Calculated properties

* VNbHf (Imma): r²SCAN + spin-orbit coupling V orbital moment for magnetization along the a axis -0.065 Bohr magnetons, m$_{orb}$(V) for M ∥ b -0.042 Bohr magnetons
* CrLa$_{2}$CaO$_{6}$ (P-1): r²SCAN + spin-orbit coupling orbital moment per Cr atom for M ∥ [0.73 0.61 1] -0.035 Bohr magnetons, orbital moment per Cr atom for M ∥ [1 −0.10 0.14] -0.034 Bohr magnetons
* AuFe$_{4}$ (I4/m): r²SCAN + spin-orbit coupling orbital contribution to the Fe magnetic moment with spins oriented along the c axis 0.048 Bohr magnetons, Fe orbital moment for magnetization along the a axis 0.048 Bohr magnetons
* RuFrF$_{6}$ (R-3m): r²SCAN + spin-orbit coupling orbital contribution to the Ru magnetic moment with spins oriented along the c axis -0.027 Bohr magnetons
* KFeCl$_{4}$ (potassium tetrachloroferrate(III)) (Pnna): r²SCAN + spin-orbit coupling m$_{orb}$(Fe) for M ∥ b 0.028 Bohr magnetons, orbital contribution to the Fe magnetic moment with spins oriented along the c axis 0.029 Bohr magnetons
* Co$_{2}$NbTi (P4/mmm): r²SCAN + spin-orbit coupling Ti orbital moment for magnetization along the a axis -0.015 Bohr magnetons
* NiCo$_{2}$Sc$_{4}$ (R-3m): r²SCAN + spin-orbit coupling Co orbital moment for magnetization along the a axis 0.033 Bohr magnetons, Ni orbital moment for magnetization along the a axis 0.010 Bohr magnetons, orbital moment per Co atom for M ∥ [0.50 1 0.12] 0.033 Bohr magnetons, orbital moment per Ni atom for M ∥ [0.50 1 0.12] 0.011 Bohr magnetons
* GaZnFe$_{2}$ (P4/mmm): r²SCAN + spin-orbit coupling orbital contribution to the Fe magnetic moment with spins oriented along the c axis 0.051 Bohr magnetons, Fe orbital moment for magnetization along the a axis 0.056 Bohr magnetons
* LiCa3RuO6 (R-3c): r²SCAN + spin-orbit coupling orbital contribution to the Ru magnetic moment with spins oriented along the c axis -0.011 Bohr magnetons, Ru orbital moment for magnetization along the a axis -0.012 Bohr magnetons
* Mn$_{2}$Ca$_{2}$N$_{3}$ (C2/m): r²SCAN + spin-orbit coupling orbital moment per Mn atom for M ∥ [0.42 0 1] -0.010 Bohr magnetons, m$_{orb}$(Mn) for M ∥ b 0.000 Bohr magnetons
* Sc2Co3Ir (P63/mmc): r²SCAN + spin-orbit coupling orbital contribution to the Sc magnetic moment with spins oriented along the c axis -0.009 Bohr magnetons
* PtCo$_{2}$ (Pnma): r²SCAN + spin-orbit coupling m$_{orb}$(Pt) for M ∥ b 0.095 Bohr magnetons, Pt orbital moment for magnetization along the a axis 0.086 Bohr magnetons
* rhombohedral Bi2FeAlO6 (R3): r²SCAN + spin-orbit coupling orbital moment per Fe atom for M ∥ [0.57 0.47 1] 0.017 Bohr magnetons, orbital moment per Fe atom for M ∥ [−0.38 1 −0.01] 0.016 Bohr magnetons
* Al$_{2}$GaFe$_{5}$ (I4/mmm): r²SCAN + spin-orbit coupling orbital contribution to the Ga magnetic moment with spins oriented along the c axis -0.003 Bohr magnetons, orbital contribution to the Al magnetic moment with spins oriented along the c axis -0.003 Bohr magnetons, Ga orbital moment for magnetization along the a axis -0.002 Bohr magnetons, Al orbital moment for magnetization along the a axis -0.002 Bohr magnetons
* MnPS$_{3}$ (manganese phosphorus trisulfide) (R-3): r²SCAN + spin-orbit coupling orbital contribution to the Mn magnetic moment with spins oriented along the c axis 0.004 Bohr magnetons, Mn orbital moment for magnetization along the a axis 0.006 Bohr magnetons
* antiperovskite IrMn$_{3}$N: r²SCAN + spin-orbit coupling orbital contribution to the Mn magnetic moment with spins oriented along the c axis 0.036 Bohr magnetons, orbital contribution to the Ir magnetic moment with spins oriented along the c axis -0.003 Bohr magnetons, Mn orbital moment for magnetization along the a axis 0.035 Bohr magnetons